CaMg₂₆Se₂₇ (Fm3̄m, cubic)
functional: r²SCANh
net magnetic moment μ: 0.0 μ_B/atom

SrRhTeO₆ (P312, trigonal)
functional: HSE06, on the structure from r²SCAN, of the electrons alone, at long wavelengths
optical index n: 2.025
n_max − n_min: 0.414

AgCd₂GaSe₄(010) surface (Cm, monoclinic)
functional: HSE06, as a correction to r²SCAN+rVV10
IP (HSE06, most stable facet): 5.62 eV
EA (HSE06): 4.90 eV

LaY (R3m, rhombohedral)
functional: DFT-r2SCAN
bulk modulus: 30 GPa

CsB₃O₅ (P2₁2₁2₁, orthorhombic)
functional: DFT-r2SCAN
G-modulus: 13 GPa
Young's modulus: 34 GPa

CaLaAlO₄ (I4mm, tetragonal)
functional: r²SCAN+rVV10
bulk modulus: 173 GPa

HgZn2Te3 (Cc)
functional: HSE06+D3
average volume per atom: 29 A^3/atom

Sr2Al2SiO7 (Cmm2)
functional: DFT-r2SCAN
formation energy per atom: -3.3 eV per atom
experiment: Sr2Al2SiO7 (P-421m): formation enthalpy -3.4035 eV/atom (298 K)

La₂Rh₆P(110) surface (Fm3̄m, cubic)
functional: DFT-r2SCAN
surface energy γ: 1.6 J m-2

Fe₂Ni₅Ga(001) surface (P4/mmm, tetragonal)
functional: DFT-r2SCAN
remark: on the Ni side of (001), next to Ni
E_a(H₂O(g) dissociative adsorption, r2SCAN): 0.22 eV
dissociation barrier of adsorbed H₂O (r2SCAN): 0.65 eV
E_TS(H₂O dissociation, r²SCAN): 0.22 eV
dissociative chemisorption energy of H₂O with fragments on neighbouring sites at the r²SCAN level: -0.95 eV

pyrochlore Lu₂V₂O₇ (Fd3̄m, cubic)
functional: DFT-r2SCAN
formation energy per atom: -3.2 eV per atom

HoBr₂F (P6₃/mmc, hexagonal)
functional: HSE06+D3
remark: 4f levels left out
calculated minimum direct energy gap: 4.95 eV
bandgap calculated with spin–orbit coupling (SOC): 4.79 eV

Ac2Ru (Pnma)
functional: DFT-r2SCAN
calculated band gap E_g: 0.0 eV

millerite (NiS), (022̄1)-oriented surface
functional: the study of adsorption in HSE06+D4 (starting from r²SCAN's structures)
HSE06+D4 adsorption energy of hydrogen: -0.49 eV
energy of adsorption of CO from the D4-corrected HSE06 hybrid functional: -1.05 eV
E_ads(H) − E_ads(CO) (HSE06+D4): 0.56 eV

VSe₅ (P1̄, triclinic)
functional: r²SCAN+rVV10
formation energy per atom: -0.4 eV per atom

Mn3Pt12In (P4/mmm)
functional: DFT-r2SCAN
G-modulus: 82 GPa
Young's modulus: 219 GPa

GeMo₂O₈ (P2/c, monoclinic)
functional: DFT-HSE06
formation energy per atom: -1.7 eV per atom

KMgAs (P4/nmm, tetragonal)
functional: r²SCAN+rVV10
shallow-donor binding energy in the hydrogenic effective-mass approximation: 25.6 meV
a_B* of a hydrogen-like donor: 27.5 Å
static permittivity ε_s in the screened Coulomb potential of a point charge: 10.2

La₁₂Sn₅S₂₈ (P1, triclinic)
functional: r²SCAN+rVV10
average volume per atom: 25 A^3/atom

Y₂MgNi₂ (Cmmm, orthorhombic)
functional: DFT-r2SCAN
average vacancy-set energy: 1.66 eV

Y₂GeS (R3̄m, rhombohedral)
functional: DFT-r2SCAN
G-modulus: 48 GPa
Young's modulus: 118 GPa

Tm₃S₂ (R3̄m, rhombohedral)
functional: DFT-r2SCAN
formation energy per atom: -1.8 eV per atom

InSiS₃ (P3̄1m, trigonal)
functional: DFT-HSE06
calculated minimum direct energy gap: 2.92 eV
bandgap calculated with spin–orbit coupling (SOC): 2.10 eV

CaGdO₂(101̄7) surface (R3̄m, rhombohedral)
functional: DFT-r2SCAN
surface energy γ: 0.8 J m-2